LAK predicts that AlMgY (P6̄2m) has a formation energy of -0.22 eV per atom.
DFT (PBEsol) gives MgLiFrTeSe (C222₁) (remark: without LO-TO splitting) a highest zone-center phonon frequency of 373 cm⁻¹.
HLE17 predicts that NbHf₂N₃ (Immm) has a density of states within about 0.2 eV of the Fermi level of 0.334 states/eV per atom.
PET-OMAD-S (machine-learned potential) gives AlTi₄Sb (P1̄) a volume of 16.9 Å³ per atom.
optPBE-vdW predicts that Ga₂Te₃ (I4₁md) ((001) plane strained biaxially by +1.5%) has an energy relative to the unstrained cell of 2.477 meV/atom and a mean in-plane stress, positive in tension of 0.743 GPa.
DFT (r2SCAN) predicts that Li2SrI4 (C2/m) (on the lattice of Li2CaI4) (remark: without LO-TO splitting) has a highest zone-center phonon frequency of 332 cm⁻¹.
DFT (r2SCAN) gives AlNi₂AgO₄ (I4̄2m) ((110) plane strained biaxially by +1.2%) a lowest optical phonon at the zone centre (negative if imaginary) of 57.84 cm⁻¹.
DFT (PBEsol) predicts that BiSn₃In₂Au₄Sb₂ (I4̄2m) has a calculated band gap of 0.00 eV.